Calculated properties

Ga5RhSc (#123), substitutional Pd on the Rh site (PdRh), sublattice concentration 1/4; r²SCAN+rVV10; density of states within about 0.4 eV of the Fermi level 0.272 states/eV per atom